When a neutral H interstitial in BaScIrO6 [P312] (27-atom cell) is calculated with DFT (r2SCAN), the mean density of states in a window of roughly ±0.4 eV centred on E_F is 0.312 states/eV per atom, the near-E_F spin polarization is 94.30 %, the total spin magnetic moment of the cell is 7 Bohr magnetons and the largest local spin magnetic moment μ_spin is 1.052 Bohr magnetons.